First-principles data

Calculations on Nb10CoIr [C2/m] with DFT (r2SCAN) (remark: doubtful: the cell and its end members may not have kept one structure) yield an enthalpy of mixing ΔH_mix from the Cmmm end members Nb5Ir and Nb5Co of -1.461 meV/atom.